formula; space group; case; functional; remark; result
ZrRuCoGa; F-43m; -; rMS-RPBEl; -; density of states within about 0.4 eV of the Fermi energy 0.217 states/eV per atom
SrRh6SbAs3; P-6m2; -; DFT-r2SCAN; -; density of states within about 0.4 eV of the Fermi energy 0.483 states/eV per atom
Y3AsS2; P-3m1, trigonal; (11-20) face, 7.9 Å thick film; DFT-HSE06; doubtful: it includes the strain energy of another functional's geometry; surface energy per unit area 1.2 J m-2
Ta3GaC; Cmcm, orthorhombic; point defect Hf_Ta (15-fold site), site fraction 1/18; DFT-r2SCAN; -; density of states within about 0.4 eV of the Fermi energy 0.356 states/eV per atom
W3MoCrN5; P3m1, trigonal; point defect Zr_W (site 2 of 3), site fraction 1/12; rVV10; doubtful: it includes the strain energy of another functional's geometry; substitution energy -3.6 eV
MnNi3; P63/mmc; (0001) surface, 6.1 Å film; DFT-PBEsol; doubtful; "density of states within about 0.2 eV of the Fermi energy 1.458 states/eV per atom; spin polarization near the Fermi level -30.81 %"
Cs3PdH5; P4/mbm, tetragonal; -; r2SCAN+rVV10; -; "calculated widest DOS gap near the Fermi level E_F 2.453 eV; calculated HOMO-LUMO energy gap ΔE_HL 2.453 eV"
ordered Si3.5Ge1.5C2; P1, triclinic; point defect P_C (site 1 of 4), site fraction 1/8; GFN1-xTB (tight binding); -; density of states within about 0.4 eV of the Fermi energy 0.194 states/eV per atom